crystal & symmetry & functional & result \\
\hline
NdN & P63mc & LDA & maximum longitudinal piezoelectric stress coefficient 3.27 C/m²; maximum longitudinal piezoelectric strain coefficient 41.3 pC/N; largest g33 over all crystal orientations 119.1 mV m/N; maximum shear piezoelectric coefficient 44.0 pC/N; hydrostatic piezoelectric charge coefficient 10.3 pC/N; maximum electromechanical coupling coefficient k_t² 27.7 % \\
Ti5Al3Fe2N10 & P3m1 & r2SCAN & net magnetic moment μ 0.0 μB/atom \\
TcCa2C2 & Pnma & PBEsol & cell volume per atom 17 Å^3/atom \\
Zn10Si9As12P4Te4 & I-4 & r²SCANh & cell volume per atom 22 Å^3/atom \\
BaTiOF4 & Cc & r²SCANh & theoretical band gap 5.7 eV \\
Ba3Se4 & C2/m & r²SCAN+rVV10 & shear modulus 15 GPa; elastic modulus 39 GPa \\
SnTiO4 & Pmma & r²SCAN+U & theoretical minimum direct energy gap 2.93 eV \\
PtSbSe & P213 & r²SCAN+rVV10 & ρ 10.21 g/cm3; decomposition energy (negative if stable) 14 meV per atom; cohesive energy 4.35 eV/atom; D(EF) 0.42 per eV per atom \\